Calculations on a Ga vacancy with added 2 H near the interface of amorphous SiO2 on amorphous InGaZnO4 (model 2) (2.4 Å into the amorphous InGaZnO4 from interface 1) with TASK (remark: one site in one model; shallow levels aren't counted; includes a wider rearrangement of the stack) yield a stable charge with the Fermi level at the VBM of amorphous InGaZnO4 of 3 e and a stable charge with the Fermi level at the CBM of amorphous InGaZnO4 of -1 e.
With r2SCAN, we obtain for V_O with added Cl near the a-Al2O3/a-InGaZnO4 interface (6.4 Å into the amorphous InGaZnO4 from interface 1) (remark: one site in one model; shallow levels aren't counted; includes a wider rearrangement of the stack) a stable charge with the Fermi level at the VBM of amorphous InGaZnO4 of 2 e and a stable charge with the Fermi level at the CBM of amorphous InGaZnO4 of 1 e.
With HISS, we obtain for extra O atom at an interstitial site near the amorphous HfO2/amorphous InGaZnO4 interface (3.9 Å into the amorphous HfO2 from interface 1, bonded to 3 Hf + 1 O at charge +2, bonded to 3 Hf at charge -2) (remark: one site in one model; shallow levels aren't counted; includes a wider rearrangement of the stack; the defect moves or rebonds away from this site; its depth differs with its charge) a stable charge with the Fermi level at the VBM of amorphous InGaZnO4 of 2 e and a stable charge with the Fermi level at the CBM of amorphous InGaZnO4 of -2 e.